MgAg2Ga (Fm-3m) by DFT-r2SCAN => nearest neighbours (Ag–Ga) 2.80 Å, nearest neighbours (Mg–Ag) 2.80 Å
ZrZn22 (Fd-3m) by DFT-r2SCAN => colour CIELAB (L*) 88, colour CIELAB (a*) 0.00, colour CIELAB (b*) -1, colour CIELAB (C*) 1
RbScF4 (Cmcm) by DFT-r2SCAN => energy above hull 8 meV/atom, cohesive energy 5.27 eV/atom, density 3.22 g/cm³
LaGdCu2O2Se2 (P4mm) by DFT-r2SCAN => mean Bader charge (La) 2.02 e, mean Bader charge (Gd) 2.07 e, mean Bader charge (Cu) 0.35 e, mean Bader charge (O) -1.35 e, mean Bader charge (Se) -1.05 e